{"compound": "clean (100) surface of TiN", "system": "reaction Mo(PhEt)2 → C16H19Mo* + H* (by C-H scission, on the surface's metal atoms; Mo(PhEt)2 = bis(ethylbenzene)molybdenum) at a full inhibitor layer of pyridine (bound by pyridine → C5H4N* + ½ H2; 4.5 per nm²), 1.78 nm² cell", "method": "r2SCAN+rVV10", "remark": "its electronic state is in doubt; other bonds change too; the inhibitors move aside, over an unknown barrier", "Bader atomic charge of the Ti atom taking part in the reaction, at the transition state [e]": 1.91, "Bader atomic charge of the C atom taking part in the reaction, at the transition state [e]": -0.31, "Bader atomic charge of the H atom taking part in the reaction, at the transition state [e]": 0.19}